DFT results

ordered Hf₀.₅Ti₀.₅VN₂ in P2/m, biaxial ε_∥ = +3%, (001) plane by DFT (PBE) => density of electronic states g(E) within roughly 0.2 eV on either side of the Fermi level 0.563 states/eV per atom
KLaC₂O₆ in Cm by PET-MAD-S 1.6 (machine-learned potential) => average volume per atom 13 A^3/atom
ordered SrHf₀.₅Zr₀.₅O₃ in Pmm2 by LAK (remark: doubtful: it includes the strain energy of another functional's geometry) => heat of formation -3.7 eV atom⁻¹
arsenic triiodide in R3̄, under an applied pressure of 4 GPa by GW (G₀W₀@PBE) => calculated minimum direct band gap 2.499 eV
Ta4MoWCo2 in P4/mmm, +1.5% biaxial strain in the (110) plane by DFT (PBE) => a-axis length 4.477 angstrom, unit-cell parameter c 6.421 angstrom, theoretical density 14.48 g cm⁻³, mean NN distance 2.753 angstrom, distance from molybdenum to the closest atom in its first coordination shell 2.752 angstrom, d_max from Mo to its first coordination shell 2.752 angstrom
HfZrSi2N4O2 in P1 by SevenNet-l3i5+D3(BJ) (machine-learned potential) => heat of formation -1.8 eV atom⁻¹
ordered Cd₀.₇₅Zn₀.₂₅Te in P3m1 by DFT (LDA) => calculated minimum direct band gap 0.584 eV
MgTaNbO₆ in P4̄2₁m, biaxial ε_∥ = -1.5%, (100) plane by DFT (PBEsol) => electron effective mass m* 1.57 m_e